Computed values

Pt8AgAu [P2/m, monoclinic]; optB86b-vdW (remark: doubtful: it includes the strain energy of another functional's geometry); formation energy: 0.0 eV atom⁻¹